| compound | case | method | remark | QCC C_Q for In-115 [MHz] |
|---|---|---|---|---|
| non-crystalline In2O3 | In atom (bonded to 5 O; 3.90 Å from the defect) at interstitial H (charge -1; as H on metal; nearest metals In at 1.9 Å, In at 2.0 Å, In at 2.9 Å, In at 3.3 Å and In at 3.4 Å) | LAK on r2SCAN geometries | such values missed their lab check, which had only other elements; a learned potential made the glass; the structure isn't a minimum in HSE06; usually not the lowest form at this charge; the sign means little, as η is near 1 | -166 |